r2SCAN gives the (010) surface plane of orthorhombic niobium palladium silicide (NbPdSi) [Pnma] (5.6 Å thick film) a surface formation energy of 2.44 J/m^2. PBEsol gives the (11-20) surface of Eu2H3Br [P-3m1] (7.9 Å film) a surface formation energy of 0.63 J/m^2. MS-B86bl gives the (100) surface plane of tetragonal calcium ruthenium rhodium arsenide (CaRuRhAs2) [I-4m2] (6.1 Å thick film) (remark: doubtful: it includes the strain energy of another functional's geometry) a surface formation energy of 1.34 J/m^2. EAM (force field) predicts that the (11-20) surface plane of trigonal Co4NiCu intermetallic [P3m1] (3.7 Å thick film) has a surface formation energy of 2.17 J/m^2. HSE06 predicts that the (010) surface plane of monoclinic double perovskite Sr2ScNbO6 (8.5 Å thick film) has a surface formation energy of 1.22 J/m^2. r²SCAN-L gives the (110) surface plane of tetragonal Ru2RhAl3 intermetallic [P4/mmm] (8.4 Å thick film) (remark: doubtful: it includes the strain energy of another functional's geometry) a surface formation energy of 2.18 J/m^2. PBEsol predicts that the (100) surface plane of tetragonal hafnium nitride (Hf5N4) [I4/m] (10.6 Å thick film) has a surface formation energy of 2.35 J/m^2. HSEsol predicts that the (100) surface plane of orthorhombic Zr2PtSi2Ge [Pmn21] (8.1 Å thick film) (remark: doubtful: it includes the strain energy of another functional's geometry) has a surface formation energy of 1.81 J/m^2. r²SCAN+D3(BJ)-ATM predicts that the (11-20) surface plane of rhombohedral lanthanum gold oxide (LaAuO) [R-3m] (6.1 Å thick film) has a surface formation energy of 0.88 J/m^2. OFR2 predicts that the (101) surface plane of tetragonal TaCu5 intermetallic [P4/mmm] (10.5 Å thick film) (remark: doubtful: it includes the strain energy of another functional's geometry) has a surface formation energy of 2.02 J/m^2. r2SCAN predicts that the (100) surface of Hg5S2Te3 [I-4m2] (8.9 Å film) (remark: doubtful: the cells may differ in a second way, such as a distortion that only some of them made, so their differences needn't come from the stated change) has a surface formation energy of 0.14 J/m^2. PBEsol gives the (100) surface of Ti2Pd3 [Cmcm] (14.1 Å film) a surface formation energy of 2.13 J/m^2. PBEsol+D3(BJ) gives the (110) surface of LaSO [Cmce] (5.4 Å film) (remark: doubtful: it includes the strain energy of another functional's geometry) a surface formation energy of 1.38 J/m^2. SCAN+rVV10 gives the (100) surface plane of orthorhombic CdHg2STe2 [Imm2] (4.5 Å thick film) (remark: doubtful: it includes the strain energy of another functional's geometry) a surface formation energy of 0.26 J/m^2. PBEsol gives the (001) surface plane of monoclinic magnesium lead sulfide (MgPb6S7) [C2/m] (9.1 Å thick film) a surface formation energy of 0.29 J/m^2. HSE06 gives the (110) surface of Rh2PdZn3 [P4/mmm] (8.4 Å film) (remark: doubtful: it includes the strain energy of another functional's geometry) a surface formation energy of 1.68 J/m^2. HISS+SOC gives the (11-20) surface of TaVMoC2 [R3m] (4.5 Å film) (remark: doubtful: it includes the strain energy of another functional's geometry) a surface formation energy of 3.33 J/m^2. HSE06 gives the (10-11) surface plane of AlB2-type MgB2 (8.5 Å thick film) (remark: doubtful: it includes the strain energy of another functional's geometry) a surface formation energy of 1.94 J/m^2. vdW-DF3-opt1 gives the (100) surface plane of orthorhombic magnesium zinc oxide (MgZn2O3) [Pmn21] (9.7 Å thick film) (remark: doubtful: it includes the strain energy of another functional's geometry) a surface formation energy of 1.29 J/m^2. SevenNet-0 (machine-learned potential) gives the (110) surface plane of tetragonal Rh4Co intermetallic [I4/m] (4.2 Å thick film) a surface formation energy of 2.13 J/m^2. PBEsol predicts that the (010) surface plane of monoclinic CrCo5 intermetallic [Cm] (3.7 Å thick film) (remark: doubtful) has a surface formation energy of 3.12 J/m^2. r²SCAN+rVV10 gives the (001) surface plane of monoclinic lead ruthenium bismuth oxide (Pb2RuBiO6) [P21/c] (4.2 Å thick film) (remark: not the ground state; doubtful: it includes the strain energy of another functional's geometry) a surface formation energy of 1.00 J/m^2. LDA gives the (11-20) surface plane of trigonal Ni2AuSn2 intermetallic [P3m1] (8.5 Å thick film) (remark: doubtful: it includes the strain energy of another functional's geometry) a surface formation energy of 1.45 J/m^2. r2SCAN gives the (10-10) surface plane of hexagonal zirconium nickel germanide (ZrNiGe) [P63mc] (3.5 Å thick film) a surface formation energy of 2.18 J/m^2.